First-principles data

PET-OMat-S (machine-learned potential) predicts that cubic Cl6 Cs2 Na1 Yb1 [Fm-3m, #225] (+1.2% biaxial strain parallel to (001)) has an energy relative to the unstrained structure of 0.966 meV atom⁻¹ and an average in-plane stress (tensile positive) of 0.384 GPa.
rev-vdW-DF2 predicts that monoclinic Mo1 Nb1 S1 Se5 W1 [Cm, #8] (+2.4% biaxial strain parallel to (001)) has a density of states within about 0.2 eV of the Fermi energy of 0.363 states/eV per atom, an energy relative to the unstrained structure of 14.04 meV atom⁻¹ and an average in-plane stress (tensile positive) of 4.603 GPa.
DFT (r2SCAN) gives rock-salt UBi (remark: doubtful) a VRH shear modulus G of 28.04 GPa, an E_Hill of 71.28 GPa, an elastic stiffness c11 of 141.2 GPa, an elastic stiffness c12 of 7.14 GPa, an elastic stiffness c44 of 14.21 GPa and a ν (Hill average) of 0.271.
DFT (LDA) gives cubic Br6 Ga1 Y1 [Fm-3m, #225] a mean atomic volume of 35.4 Å³ per atom.
DFT (r2SCAN) gives cubic Al1 Cr1 [Fd-3m, #227] (+3% biaxial strain parallel to (110)) a highest spin moment of any atom of 3.027 μB, an atomic orbital magnetic moment (most magnetic element) of -0.013 μB, an energy relative to the unstrained structure of 18.97 meV atom⁻¹ and an average in-plane stress (tensile positive) of 6.866 GPa.
DFT (r2SCAN) gives hexagonal Fe1 Na6 S4 [P63mc, #186] a ΔEf of -1.15 eV/atom.
DFT (r2SCAN) gives trigonal Au3 Cu2 [P-3m1, #164] (+2.4% axial strain in the [11-20] direction) a cell parameter a of 4.209 Å, a unit cell dimension c of 5.237 Å, a volumetric mass density of 14.53 g/cm3, an average distance from each atom to its closest neighbor of 2.591 Å, a shortest Au nearest-neighbour distance of 2.590 Å and a distance from Au to its farthest first-shell neighbor of 3.131 Å.
rev-vdW-DF2 predicts that CrMn2Br6 [C2/m] has a magnetic moment of 1.55 μB per atom.
MACE-MPA-0+D3(BJ) (machine-learned potential) gives cubic Ba2 Nb1 O6 Y1 [Fm-3m, #225] (+1% axial strain in the [111] direction) an energy relative to the unstrained structure of 0.756 meV atom⁻¹ and a uniaxial stress (tension positive) of 1.558 GPa.
DFT (r2SCAN) predicts that hexagonal C2 Ge1 Se1 Zr4 [P-6m2, #187] has a ΔEf of -1.16 eV/atom.
hybrid DFT (HSE06) predicts that tetragonal Pd2 Pt1 Sc1 [P4/mmm, #123] has a density of states within about 0.2 eV of the Fermi energy of 0.411 states/eV per atom, a ⟨vF⟩ of 5.834 10⁵ m/s, a VRH shear modulus G of 74.47 GPa, an E_Hill of 195.2 GPa, an elastic stiffness c11 of 236.0 GPa and an elastic stiffness c12 of 152.8 GPa.
DFT (PBEsol) predicts that orthorhombic Hg1 S3 Se2 Zn4 [Imm2, #44] (+2.4% biaxial strain parallel to (100)) has a mean atomic volume of 22.3 Å³ per atom.
hybrid DFT (HSE06) predicts that monoclinic Cu1 La4 Pd1 Sn8 [Cm, #8] has a calculated band gap Eg of 0.00 eV.
DFT (PBEsol) predicts that monoclinic Hf1 O2 Sc6 Zr1 [Cm, #8] has a mean atomic volume of 18.3 Å³ per atom.
DFT (r2SCAN) gives tetragonal Mn1 Pb3 Ru4 [I4/mmm, #139] (+1.6% biaxial strain in (001), no Poisson relaxation) a magnetic moment of 0.00 μB per atom.
optB88-vdW gives orthorhombic Ni2 Si3 W1 [Pmc21, #26] (+1.5% biaxial strain parallel to (100)) a density of states within about 0.4 eV of the Fermi energy of 0.280 states/eV per atom.